Computed values

| formula | system | theory | remark | ¹⁷O quadrupole coupling C_Q (eQV_zz/h) [MHz] |
|---|---|---|---|---|
| amorphous InGaZnO4 (cooled at 270 K/ps) | O atom (bonded to 2 In and 1 Ga; to 2 In, 1 Ga and 1 Zn without the defect; 3.33 Å from the defect) at an O vacancy (charge +2; the missing O was bonded to 2 In, 1 Ga and 1 Zn; nearest metals In at 2.3 Å, Zn at 2.5 Å, In at 3.0 Å, Ga at 3.3 Å and Ga at 3.4 Å) | HSE06 on r2SCAN geometries | such values missed their lab check; a learned potential made the glass; includes a lasting rearrangement of the glass | 5.54 |